DFT results

initially bare InP(110), after adsorbing 5.4 Cl per nm², 1.47 nm² cell / r²SCAN+rVV10 (remark: a rebuilt layer, which a real surface needn't reach) / N$_{broken}$ (back bonds, per cell): 8
a rearranged form of hydroxylated tetragonal SrTiO3(001), SrO-ended, with OH that bridge two Sr and lattice OH, after replacing 0.8 OH per nm² by Br, 1.21 nm² cell / r²SCAN+rVV10 / N$_{broken}$ (back bonds, per cell): 0
bare Ta(110) following chlorine adsorption, 6.5 × 10¹⁴ cm⁻² Cl added, 0.92 nm^2 surface supercell / r²SCAN+rVV10 / N$_{broken}$ (back bonds, per cell): 0
initially bare NiSi(010), in the setting Pnma, whose b is the shortest axis, after adsorbing 7.1 N per nm², 1.13 nm² cell / r²SCAN+rVV10 (remark: a rebuilt layer, which a real surface needn't reach; the starting surface has a lower form) / N$_{broken}$ (back bonds, per cell): 12
Ge(110)-H surface with 8.8 nm⁻² of additional adsorbed H on top of one H per top Ge atom, 1.36 nm^2 surface supercell / r²SCAN+rVV10 (remark: a rebuilt layer, which a real surface needn't reach) / N$_{broken}$ (back bonds, per cell): 10
rearranged surface-fluorinated wz-ZnO(10$\bar{1}$0) slab bearing F, with a further 2 F substituted for each of 1.5 O atoms per nm², 1.34 nm^2 surface supercell / r²SCAN+rVV10 (remark: a rebuilt layer, which a real surface needn't reach) / N$_{broken}$ (back bonds, per cell): 15
a rearranged form of fluorinated hexagonal La2O3(0001), with F, after adsorbing 6.7 HF per nm², 1.20 nm² cell / r²SCAN+rVV10 (remark: a rebuilt layer, which a real surface needn't reach) / N$_{broken}$ (back bonds, per cell): 18
initially bare Si(111), with adatoms and rest atoms (2×2), after adsorbing 3.9 Cl per nm², 1.53 nm² cell / r²SCAN+rVV10 / N$_{broken}$ (back bonds, per cell): 0
initially clean ZrN(100) after adsorption of 7.2 I atoms per nm², 0.84 nm^2 surface supercell / r²SCAN+rVV10 / N$_{broken}$ (back bonds, per cell): 0
bare Rh(100) following fluorine adsorption, 20.9 × 10¹⁴ cm⁻² F added, 1.15 nm^2 surface supercell / r²SCAN+rVV10 (remark: a rebuilt layer, which a real surface needn't reach; its electronic state is in doubt; r2SCAN+rVV10's magnetism here may be an artefact) / N$_{broken}$ (back bonds, per cell): 28
reconstruction of the clean β-phase Si$_3$N$_4$ (0001) face, decorated with 4.0 hydrogen adatoms per nm², 1.50 nm^2 surface supercell / r²SCAN+rVV10 / N$_{broken}$ (back bonds, per cell): 0
H-capped Si$_{0.5}$Ge$_{0.5}$(100)-(2×1) (one H per dimer atom) after uptake of 4.9 HCl per nm², 1.23 nm^2 surface supercell / r²SCAN+rVV10 (remark: a rebuilt layer, which a real surface needn't reach; one random arrangement of the alloy) / N$_{broken}$ (back bonds, per cell): 7
hydroxylated rutile-phase SnO$_2$(110) with 4.7 and 4.7 nm⁻² of terminal and bridging OH respectively, after substituting Br for 2.3 nm⁻² of OH, 1.29 nm^2 surface supercell / r²SCAN+rVV10 (remark: sensitive to the slab's thickness) / N$_{broken}$ (back bonds, per cell): 0
AlN(0001):F (3 F per 4 top Al) + 1.0 HF nm⁻², 1.00 nm^2 surface supercell / r²SCAN+rVV10 (remark: a rebuilt layer, which a real surface needn't reach; the polar slab has an unscreened field) / N$_{broken}$ (back bonds, per cell): 3
initially clean In$_{0.5}$Ga$_{0.5}$As(110) after adsorption of 1.4 Cl atoms per nm², 1.46 nm^2 surface supercell / r²SCAN+rVV10 (remark: a rebuilt layer, which a real surface needn't reach; the alloy is an ordered stand-in) / N$_{broken}$ (back bonds, per cell): 1